slab model of the orthorhombic Pca21 HfO2 (001) surface (free-standing, 6 cation layers), polar axis c, with 3 H2O taken up on each face per 26 Å² cell, faces named by its polarization as cut by r2SCAN on r2SCAN+rVV10 geometries (remark: not checked against measurements; the film left that phase as it relaxed, and what it became depends on the search; some molecules are loosely bound and turn easily; sensitive to the arrangement of H) → difference in vacuum energy level, positively poled face minus negatively poled face -1.28 eV